DFT results

(101)-oriented alpha-cristobalite SiO2 with a silanol number of 4.9 OH/nm2 (all single silanols), reaction O-Ta(NMe2)4* + H2O2 → O-Ta(NMe2)3(OOH)* + HNMe2 (co-reactant's ligand exchange; following O-H* + Ta(NMe2)5 → O-Ta(NMe2)4* + HNMe2; the grafted Ta is bonded to one O of the surface), simulation cell of area 1.63 nm² / transition-state theory on HSE06-D3(BJ)//r2SCAN+rVV10 (remark: r2SCAN+rVV10 missed its lab check on barriers; a lower path may exist) / decadic logarithm of the unimolecular rate constant (s⁻¹) for reaction of the adsorbed complex at 300 °C 9.3 / decadic logarithm of the unimolecular rate constant (s⁻¹) for reaction of the adsorbed complex at 400 °C 9.8
aqueous Ti-O scission with HF2⁻ as the etching species (Ti(OH)2F-OTi(OH)3 cluster for TiO2), microsolvated by 3 extra waters, 1 mol/L etchant, metal binds the entering ligand first / LC-ωPBE-D3(BJ)/SMD//B3LYP-D4 (remark: this method missed its lab check; the metal has fewer neighbors than in many solids, so may react far more easily than its film; the metal may hold too few waters; ωB97M-V's barriers on metals are below measured ones; forms with a further bridge, which can be much lower, were left out) / base-10 logarithm of the per-bond Eyring rate in s⁻¹ at 25 °C and an etchant concentration of 1 mol L⁻¹ 4.0